Calculated properties

Within PET-OMAD-S (machine-learned potential), Zr2CN (P4/mmm, #123) is found to have a compression modulus of 231 GPa.